Q: What does r²SCAN + T-matrix and Boltzmann transport give for Zn_Ga in corundum-type Ga2O3 (q = -1, without phonon-carrier scattering, orientational average) (remark: this method missed its lab check on dopants that give free carriers; the defect's scattering is probably a little low)?
A: The critical defect concentration for a 10% drop in κ_L at 300 K is 4.5e+20 cm^-3.

Task: estimate the HSE06 on r²SCAN geometries result for a Ga atom (neighbours O at 1.79, 1.88 and 1.89 Å; nearest metal Zn at 2.99 Å; 1.79 Å from the defect) with the most spin in its sphere at an O vacancy (charge +1; the missing O was bonded to 2 Ga and 2 Zn; nearest metals Ga at 1.8 Å, Zn at 2.0 Å, Zn at 2.3 Å, Ga at 2.4 Å and Ga at 3.6 Å) in a-InGaZnO4 model prepared by cooling at 3 K/ps (remark: a learned potential made the glass; this form is never the stable one in HSE06).
Answer: s-orbital spin population in the atom's PAW sphere 0.072 electrons, atomic p spin population (PAW sphere) 0.093 electrons and local d spin magnetization in the PAW sphere 0.015 electrons

Task: estimate the r²SCAN+rVV10 result for Mo on As's site in monoclinic As2Se3 [P21/c] (on the 4e site with 3 Se neighbours at a mean 2.43 Å) (remark: a lower state may be missing; the spin is unsure).
Answer: number of unpaired electrons in the +2 charge state 1, number of unpaired electrons in the +1 charge state 2, number of unpaired electrons in the 0 charge state 3, number of unpaired electrons in the -1 charge state 2, number of unpaired electrons in the -2 charge state 1 and Mo local moment for q = +2 (PAW sphere) 0.92 μ_B

Task: estimate the r²SCAN+rVV10 result for Bi3 cluster on Ru(0001) (most stable isomer lying flat on the surface).
Answer: shortest Bi-Bi internuclear distance in the cluster 3.42 Å, shortest bond length to surface Ru 2.71 Å, net Bader charge of the cluster 0.60 e, m_s of the cluster (Hirshfeld, net) 0.0 μ_B and adhesion energy from a single-point free-cluster reference at the supported geometry (positive if bound) 10.86 eV

Task: estimate the LDA result for antipolar orthorhombic (Pbca) HfO2 with Lu on 3.12% of the cation sites and Ta on 3.12% of the cation sites (stress-free, one quasi-random Hf30LuTaO64 cell) (remark: not checked against measurements).
Answer: ΔE relative to the polar Pca2_1 phase -19.0 meV per formula unit

Task: estimate the DD-r²SCAN result for Mn_Sn in tetragonal rutile SnO2 (ground-state configuration in each charge state) (remark: the supercell may bias an open shell's anisotropy; not checked against measurements).
Answer: slope of defect formation energy vs. (001) biaxial tensile strain, charge state -1, Fermi level at VBM 43 meV/% and strain derivative of the defect formation energy under uniaxial tension along [100], charge state -1, Fermi level at the VBM 8 meV/%

Task: estimate the HSE06 result for interstitial N in HfZrO4 [Pc] (polar orthorhombic phase, Hf and Zr in alternate (001) planes, charge +2, spin 1/2, about C1 symmetry, nucleus: O with 1 N at 1.37 Å, 2 Hf at 2.25 to 2.27 Å and 1 Zr at 2.54 Å, 1.37 Å from the atom with the most spin).
Answer: PAW-sphere p spin population of the atom 0.075 electrons

Q: What does r²SCAN+rVV10 give for the reaction O-H* + HfI4 → O-HfI3* + HI at a full inhibitor layer of aniline (bound by aniline + OH* → C6H6N* + H2O; 4.2 per nm²) on amorphous HfO2 with 6.7 OH per nm² (1.19 nm² cell) (remark: one patch of a glass that a learned potential made)?
A: The d(H–I) of the reacting pair at the TS is 1.72 Å, the TS Hf···O distance, shorter reacting contact is 2.11 Å, the longer of the two Hf-O distances involved in the reaction at the transition state is 2.17 Å, the d(O–H) of the reacting pair at the TS is 1.55 Å and the d(Hf–I) of the reacting pair at the TS is 2.96 Å.

Q: What does r²SCAN+rVV10 give for atomic H adsorbed on graphite(0001) (coverage 0.77 per nm²)?
A: The net QTAIM charge of the adsorbate is 0.04 e, the ΔΦ is -0.18 eV and the absolute value of the Hirshfeld magnetic moment on the adsorbate is 0.05 μ_B.

Task: estimate the ωB97M-V//r²SCAN+rVV10 result for AlMe2Cl adsorbed on α-cristobalite SiO2(101) with 4.9 Cl per nm² (associative (non-dissociative) adsorption at 0.61 nm⁻²) (remark: not checked against measurements; at best metastable, as a reacted form is lower in r2SCAN+rVV10).
Answer: adsorption energy referenced to half a gas-phase [AlMe2Cl]2 molecule 0.15 eV

Q: What does B2GP-PLYP-D3(BJ)//ωB97X-D3(BJ) give for the gas-phase dissociative ionization e⁻ + InMe(OiPr) → In(OiPr) + CH3⁺ + 2 e⁻ (remark: not checked against measurements)?
A: The thermochemical onset at 0 K is 10.31 eV.

Task: estimate the PBEsol result for anatase TiO2 with 5 Ge for Ti in 8 formula units (one quasi-random cell, stress-free, space group P2, the ideal anatase cell's axes a ≤ b, single domain at 0 K and fixed strain) (remark: the same calculation in r2SCAN+rVV10 missed its lab check).
Answer: average static permittivity ⟨ε_s⟩ 17.7, static dielectric tensor component ε_aa 19.5, static relative permittivity along the b axis 19.5 and total (ionic + electronic) dielectric constant in the c direction 13.9

Task: estimate the LAK on r²SCAN geometries result for a Zn atom (bonded to 5 O; 3.40 Å from the defect) at interstitial H (charge +1; as a hydroxyl; nearest metals Zn at 2.6 Å, Ga at 2.7 Å, Zn at 2.8 Å, Zn at 2.8 Å and In at 2.9 Å) in amorphous In-Ga-Zn oxide (In:Ga:Zn = 5:1:6) (remark: such values missed their lab check; a learned potential made the glass).
Answer: ⁶⁷Zn quadrupole coupling C_Q (eQV_zz/h) 9.3 MHz

Task: estimate the a collision-limit estimate on r²SCAN-D4//PBE0-D3(BJ) result for the gas-phase reaction ZnCl(Me-amd) → ZnCl + Me-amd (Me-amd: N,N'-dimethylacetamidinato) (remark: not checked against measurements).
Answer: maximum possible log10 k∞ at 200 °C, k∞ in s⁻¹ -18.9, maximum possible log10 k∞ at 300 °C, k∞ in s⁻¹ -12.4 and maximum possible log10 k∞ at 400 °C, k∞ in s⁻¹ -7.8

Task: estimate the r²SCAN + transition-state theory with r²SCAN vibrations result for AlRe2 [I4/mmm, tetragonal] (Re excess of 0.2 at.%) (remark: this method missed its lab check on diffusion in compounds; a lower path may exist).
Answer: activation energy for net-transport (non-tracer) diffusion of Re along the c axis at 300 °C 6.68 eV, log₁₀ of the c-axis Re diffusivity for net mass transport (not the tracer diffusivity) in cm²/s at 100 °C -89.5, log₁₀ of the c-axis Re diffusivity for net mass transport (not the tracer diffusivity) in cm²/s at 300 °C -58.6, log₁₀ of the c-axis Re diffusivity for net mass transport (not the tracer diffusivity) in cm²/s at 400 °C -49.8, D_0,c(Re), net-transport diffusivity, not tracer 2 cm²/s and ΔV* for Re diffusion ∥ c (net transport, not tracer) 1.02 atomic volumes

Q: What does LDA give for yttrium-doped wurtzite Al0.75Sc0.25N (16.7% of cation sites) ((0001)-oriented film at -3% biaxial strain, single Al28Sc12Y8N48 special quasirandom structure, monodomain) (remark: not checked against measurements)?
A: The piezoelectric modulus e33 is 1.95 C m⁻², the piezoelectric modulus e31 is -0.81 C m⁻², the piezoelectric modulus e15 is -0.59 C m⁻² and the clamped-film piezoelectric coefficient e31,f is -1.96 C m⁻².

Q: What does r²SCAN with semicore states give for an In atom (bonded to 6 O at 2.05 to 2.54 Å) in am-In2O3 (defect-free quenched configuration #3) (remark: such values missed their lab check, which had only other elements; a learned potential made the glass)?
A: The QCC C_Q for In-115 is 319 MHz.

Q: What does optB88-vdW//rev-vdW-DF2 give for IrF(ads) on C-precovered Ir(111) with an C areal density of 3.9 × 10^14 cm⁻² (slab cell with a surface area of 1.03 nm²) (remark: the same calculation in rev-vdW-DF2 missed its lab check on clean surfaces; the search may have missed a lower arrangement of the layer)?
A: The formation energy relative to Ir(s), HF(g) and H2(g) is 0.52 eV and the adsorption energy relative to that on the clean surface (positive = destabilized) is -0.06 eV.

Q: What does r²SCAN+rVV10 give for t-ZrO2:Mg (P42/nmc) with 3.12% Mg on the cation sublattice and 1.56% charge-compensating V_O on the O sublattice (epitaxial constraint: polar phase (001), biaxial strain -1%, orientation of lowest energy for this phase, 1 SQS, Zr31MgO63) (remark: not checked against measurements)?
A: The mean electronic dielectric constant is 5.03.

Q: What does HSE06 on r²SCAN geometries give for InP (F-43m) with Bi on 3.12% of the P sites (6.1×10²⁰ cm⁻³) (periodic array of neutral dopants, at the undoped r2SCAN+rVV10 lattice, no spin-orbit coupling) (remark: not checked against measurements)?
A: The VBM shift upon doping, with host-core alignment is 0.125 eV, the unfolded spectral weight of the valence band maximum is 88 %, the proportion of the VBM wavefunction residing on Bi is 10 %, the conduction-band shift ΔE_c relative to the undoped crystal, aligned at the host cores is 0.012 eV, the remaining spectral weight at the bottom of the conduction band is 97 % and the Bi character at the bottom of the conduction band is 0.9 %.

Task: estimate the DD-RSH-CAM result for Cl_Te in 2H-MoTe2 (remark: this method missed its lab check on levels).
Answer: E_ZPL (hole capture, initial charge 0) 0.77 eV, lattice relaxation energy for hole capture by the 0 charge state 0.26 eV, ⟨ħω⟩ (h⁺ capture, initial q = 0) 18 meV, Huang–Rhys factor (lower bound) for hole capture in the 0 charge state 14.2, classical hole capture barrier (q = 0) 0.26 eV and peak emission energy E_em for hole capture at charge 0 (if radiative) 0.51 eV

Q: What does PBEsol on r²SCAN+rVV10 geometries give for O-for-N substitution at the (21-30) 180° domain wall of wurtzite-structure AlN (IDB*, 1 kink/2½ cells, kinks shift with the DW step, ε_biaxial = -2% ⊥ polar axis, q = +1, 1 defect/81 Å² of DW) (remark: not checked against measurements; uncorrected for its images' field, which can attract the wall)?
A: The barrier to the wall stepping through the defect in the more favourable direction is 0.996 eV, the activation energy for the domain wall to step through the defect (harder direction) is 1.000 eV, the maximum cumulative energy rise as the domain wall passes the defect, easier direction is 1.317 eV and the overall migration barrier of the domain wall past the defect in the harder direction is 1.361 eV.

Task: estimate the RPBE//r²SCAN+rVV10 result for the reaction Si-H* + MoO2Cl2 → Si-MoO2Cl* + HCl (ligand exchange on a hydrogen-ended surface) on Si(110), with one H on each top Si atom (1.25 nm² cell) (remark: not checked against measurements).
Answer: activation energy from the adsorbed state 2.30 eV, saddle-point energy relative to the separated reactants 2.51 eV, reverse barrier from the adsorbed products 1.25 eV and overall reaction barrier, maximum energy rise from any state to a subsequent state, including product desorption 2.51 eV

Task: estimate the PBE0-D3(BJ)//ωB97X-D3(BJ) result for the gas-phase dissociative electron attachment e⁻ + CH2NMe2 → NMe2 + CH2⁻ (parent molecule: dimethylaminomethyl radical) (remark: not checked against measurements).
Answer: thermochemical onset at 0 K 3.52 eV

Q: What does CCSD(T)//ωB97X-D3(BJ) give for the gas-phase dissociative electron attachment e⁻ + Nb(O)H → NbH + O⁻ (remark: not checked against measurements; some of this molecule's thresholds have a large triples correction)?
A: The thermochemical onset at 0 K is 6.37 eV.

Q: What does r2SCAN give for P substituting for Si at the (0001) single Shockley-type stacking fault, (4,2) in Zhdanov notation, in SiC [P63mc, hexagonal] (polytype 6H, Zhdanov numbers along the outward normal of the Si face, net charge +1)?
A: The Q_Bader(P), site nearest the fault plane is 2.50 e, the shortest interatomic distance from P at the site adjacent to the fault plane (closest site) is 1.822 Å, the Bader charge on P in the bulk-like region far from the fault is 2.53 e and the d_NN(P) far from the fault is 1.82 Å.

Task: estimate the ωB97M-V//ωB97X-D3(BJ) result for gaseous CoH(CO)4 (name: tetracarbonylhydridocobalt) (remark: not checked against measurements; far from the other functionals; the double hybrid and the other functionals disagree).
Answer: adiabatic IP 7.66 eV

Q: What does HSE06 on r²SCAN geometries give for a Ga atom (bonded to 4 O at 1.83 to 1.87 Å) in a-InGaZnO (In:Ga:Zn = 1:1:4) (defect-free quenched configuration #3) (remark: such values missed their lab check; a learned potential made the glass)?
A: The ⁷¹Ga quadrupolar coupling constant C_Q is -9.4 MHz.

Task: estimate the r²SCAN-D4//ωB97X-D3(BJ) result for gaseous ZnMe(OH) (name: hydroxo(methyl)zinc) (remark: not checked against measurements; more diffuse functions might bind the anion more; the ion is at best metastable).
Answer: adiabatic electron affinity (EA_a) -0.10 eV and vertical detachment energy of the anion 0.20 eV

Q: What does CCSD(T)//ωB97X-D3(BJ) give for the gas-phase fragmentation of Al(NH2) into atomic aluminum and NH2 (remark: not checked against measurements)?
A: The BDE(0 K) is 4.37 eV.

Q: What does r²SCAN-D4//ωB97X-D3(BJ) give for dissociative electron ionisation of an isolated MnF3 molecule into MnF2⁺, atomic fluorine and 2 outgoing electrons (remark: not checked against measurements)?
A: The thermochemical onset at 0 K is 14.28 eV.

Q: What does scalar-relativistic MP2 give for a free pair of neutral vanadium and selenium atoms (lowest unrestricted SCF solution located) (remark: less sure, as one determinant describes the pair poorly; unlike r2SCAN's)?
A: The number of unpaired electrons (n_α − n_β) at r = 1.2 Å is 3.